When a free-standing 2D crystal of MoSSe (ε_biax = +1.5% in plane) is calculated with LAK (remark: doubtful), the ionization energy is 5.55 eV.